DFT results

formula; space group; system; functional; remark; γ_surf [J/m2]
Ca₂Ni₆P₃; P6̄2m; (101̄0) surface, nonmagnetic calculation; r2SCAN; -; 0.93
CuGeAsS; Cc; (10-1) surface; r2SCAN; may be polar; 0.52
Hf₃MnFe₈; R3m; (101̄1) surface; r2SCAN; -; 2.49
Co3Ge4; C2/m; (100) surface; r2SCAN; -; 1.41
MgZrN₂; I4₁/amd; (105) surface; r2SCAN+rVV10; -; 1.87
Ag7Al3; Pmmn; (001) surface; r2SCAN; -; 0.92
K₂ZnGeO₄; Pca2₁; (101) surface; r2SCAN; -; 0.68
CaHf₃N₄; Pm3̄m; (100) surface; r2SCAN; -; 1.30